First-principles data

chalcopyrite copper gallium sulfide, under biaxial strain of -0.75% in the (001) plane by MS-PBEl => energy relative to the unstrained structure 0.750 meV/atom, mean in-plane stress (negative in compression) -0.583 GPa
La2O3 (P-3m1), at 8 GPa by DFT-r2SCAN => lowest Γ-point phonon frequency excluding acoustic modes (imaginary reported as negative) 113.1 1/cm, average ε_∞ 4.550, polarization-averaged long-wavelength refractive index 2.133, signed birefringence (n_ε − n_ω) -0.016 [experiment: La2O3 (P-3m1) at ambient pressure: electronic permittivity = 4 (from refractive index squared), refractive index = 1.89 (at 2000 nm)]
Fr₂CsK₃I₆ (C2/m) by DFT-HSE06 => computed lowest direct bandgap 4.656 eV
ZrSe2Cl2 (P-1) by PET-OMAD-S+D3(BJ) (machine-learned potential) => lowest Γ-point phonon frequency excluding acoustic modes (imaginary reported as negative) 69.79 1/cm
LaCuTe (P4/nmm), keeping the LaAuTe lattice by DFT-PBEsol => density of states within about 0.2 eV of the Fermi energy 0.183 states/eV per atom
Zn₄SnSiO₈ (F-43m) by PET-OMAD-S (machine-learned potential) (remark: without LO-TO splitting) => highest phonon wavenumber at q = 0 (without LO–TO splitting) 744 1/cm
Ti₂ZrC₃ (Immm) by DFT (LDA) => computed energy gap 0.00 eV
In₅Zn (C2/m) by DFT-HSE06 (remark: doubtful: it relaxed to a cell whose proportions differ from the given one's by over 8%) => density of states within about 0.2 eV of the Fermi energy 0.345 states/eV per atom